First-principles data

Compound	System	Functional	Remark	W 4f chemical shift relative to the same atom in the absence of the defect [eV]
monoclinic HfO2(010) sandwiched between W(110) electrodes with 5.6 additional O atoms/nm²	W atom (bonded to 1 O at 2.04 Å and 10 W at 2.71 to 3.18 Å; bonded to the added O; 4.4 Å into the electrode from the electrode's other outer plane) at interstitial O (3.5 Å into the electrode from the electrode's outer plane) in a stack	LAK ΔSCF on r2SCAN geometries	atoms' shifts narrowly missed their lab check; one small model of the interface	0.20